{"formula": "Ta₄NiSi", "sg": "P4/mcc", "xc": "r2SCAN meta-GGA", "average Ta Bader charge [e]": 0.66, "average Ni Bader charge [e]": -1.35, "average Si Bader charge [e]": -1.29}
{"formula": "KSn₂I₆", "sg": "C2/m", "xc": "r2SCAN+rVV10", "NN Sn–I separation [Å]": 2.83, "NN K–I separation [Å]": 3.48}
{"formula": "Ba₈As₅H", "sg": "I4̄", "xc": "r2SCAN+rVV10", "electric field gradient Vzz at H [×10²¹ V/m²]": -0.036, "asymmetry parameter of the electric field gradient at H": 0.00, "size of the H NMR quadrupolar coupling CQ [MHz]": 0.0025, "highest pure quadrupole resonance frequency of hydrogen [MHz]": 0.0018}
{"formula": "Rb₅NaBi₂", "sg": "P6₃/mmc", "xc": "r2SCAN+rVV10", "average Rb Bader charge [e]": 0.68, "average Na Bader charge [e]": 0.68, "average Bi Bader charge [e]": -2.03}
{"formula": "Ti₃PdIn₄", "sg": "P4/mmm", "xc": "r2SCAN meta-GGA", "atomic volume [Å³/atom]": 18.8}
{"formula": "RbAcNb₂O₇", "sg": "P4/mmm", "xc": "r2SCAN meta-GGA", "effective mass of electrons [m_0]": 0.58}
{"formula": "La5O2NS4", "sg": "C2/m", "xc": "r2SCAN shifted to the HSE06 gap", "computed absorption onset energy minus bandgap [eV]": 0.61, "optical absorption edge at 10 μm⁻¹ (direct transitions only) [eV]": 3.47, "direct absorption coefficient at 589 nm [per μm]": 0.00, "limiting efficiency of a 0.5-micrometre-thick solar cell based on the direct absorption spectrum [%]": 4.4}
{"formula": "AcPdBr", "sg": "P3̄m1", "xc": "r2SCAN+rVV10", "nearest-neighbour spacing d(Pd–Pd) [Å]": 2.68, "NN Pd–Ac separation [Å]": 3.09, "NN Ac–Br separation [Å]": 3.23}
{"formula": "FeV6Sb3O24", "sg": "R3", "xc": "r2SCAN+U", "saturation magnetisation μ_0M_s [T]": 0.11}
{"formula": "YCuIn₄", "sg": "Cmcm", "xc": "r2SCAN meta-GGA", "volume-normalized absorption cross section of a small nanosphere in water (400–700 nm) [μm²/μm³]": 11, "volume-normalized absorption cross section of a small nanosphere in water (700–1350 nm) [μm²/μm³]": 3.4}
{"formula": "Mg₈Co", "sg": "I4/mmm", "xc": "r2SCAN meta-GGA", "maximum spin moment within an atomic sphere [μ_B]": 1.63}
{"formula": "α-beryllium hydride", "sg": "Ibam", "xc": "r2SCAN shifted to the HSE06 gap", "optical absorption edge at 1 μm⁻¹ (direct transitions only) [eV]": 6.99, "computed absorption onset energy minus bandgap [eV]": 0.27, "optical absorption edge at 10 μm⁻¹ (direct transitions only) [eV]": 7.66, "direct absorption coefficient at 589 nm [per μm]": 0.00, "limiting efficiency of a 0.5-micrometre-thick solar cell based on the direct absorption spectrum [%]": 0.0}
{"formula": "K₃AlS₃", "sg": "C2/m", "xc": "r2SCAN+rVV10", "number of electrons in occupied 3p states per K atom": 6.0, "centroid of the occupied K 3p PDOS (E_VBM = 0) [eV]": -12.92, "number of electrons in occupied 3p states per Al atom": 1.7, "number of electrons in occupied 3p states per S atom": 5.1, "centroid of the occupied S 3p PDOS (E_VBM = 0) [eV]": -1.18}
{"formula": "Pd7Pt3", "sg": "C2/m", "xc": "r2SCAN meta-GGA", "stiffness matrix element C44 [GPa]": 87.4, "stiffness matrix element C55 [GPa]": 42.1, "stiffness matrix element C66 [GPa]": 88.8, "stiffness matrix element C15 [GPa]": 16.0, "stiffness matrix element C25 [GPa]": -4.2, "stiffness matrix element C35 [GPa]": -19.2}
{"formula": "Pb₂PaCl₈", "sg": "C2/m", "xc": "r2SCAN+rVV10", "heat of formation [eV/atom]": -1.73}
{"formula": "LiCoC4O4", "sg": "P-43m", "xc": "r2SCAN meta-GGA", "number of electrons in occupied 3d states per Co atom": 7.7, "centroid of the occupied Co 3d PDOS (E_VBM = 0) [eV]": -1.65, "number of electrons in occupied 2p states per C atom": 2.2, "centroid of the occupied C 2p PDOS (E_VBM = 0) [eV]": -5.21, "number of electrons in occupied 2p states per O atom": 4.6, "centroid of the occupied O 2p PDOS (E_VBM = 0) [eV]": -6.35}
{"formula": "KSrY(BO₃)₂", "sg": "P2₁/m", "xc": "r2SCAN meta-GGA", "VB1–VB2 splitting [eV]": 0.14}
{"formula": "calcium orthostannate (Ca₂SnO₄)", "sg": "P4₂/ncm", "case": "119Sn Mössbauer spectrum", "xc": "r2SCAN meta-GGA", "tin isomer shift referenced to SnO₂ or CaSnO₃ [mm/s]": 0.09, "nuclear quadrupole splitting of Sn [mm/s]": 0.75, "electric field gradient Vzz at Sn [×10²¹ V/m²]": -8.64, "asymmetry parameter of the electric field gradient at Sn": 0.52}
{"formula": "Ni₆Zn₂C", "sg": "P4/mmm", "xc": "r2SCAN meta-GGA", "shear modulus μ [GPa]": 88.0, "E [GPa]": 230, "ν": 0.31, "density ρ [g/cm^3]": 8.61, "bulk modulus [GPa]": 200, "universal anisotropy index A^U": 0.50}
{"formula": "Rh₂Sn₃", "sg": "P6₃/mmc", "case": "119Sn Mössbauer spectrum", "xc": "r2SCAN meta-GGA", "average Mössbauer isomer shift (IS) referenced to CaSnO₃ or SnO₂ [mm/s]": 1.84}
{"formula": "Nb₃Cu₄Si₄", "sg": "Immm", "xc": "r2SCAN meta-GGA", "imaginary dielectric function ε2 (interband only) at 0.5 eV": 43, "imaginary dielectric function ε2 (interband only) at 0.75 eV": 31, "imaginary dielectric function ε2 (interband only) at 1 eV": 26, "imaginary dielectric function ε2 (interband only) at 1.25 eV": 24, "imaginary dielectric function ε2 (interband only) at 1.5 eV": 22, "imaginary dielectric function ε2 (interband only) at 2 eV": 21}
{"formula": "Mg₃In₂F₈", "sg": "C2/m", "xc": "HSE06 hybrid DFT", "computed minimum direct energy gap [eV]": 4.13, "computed Eg (with SOC) [eV]": 3.39}
{"formula": "Na₅TlS₄", "sg": "P2₁/m", "xc": "HSE06 hybrid DFT", "computed minimum direct energy gap [eV]": 2.34, "computed Eg (with SOC) [eV]": 2.34, "computed smallest direct gap including spin–orbit coupling (SOC) [eV]": 2.34}
{"formula": "RbAgBiF₅", "sg": "C2/c", "xc": "r2SCAN meta-GGA", "VB1–VB2 splitting [eV]": 0.20}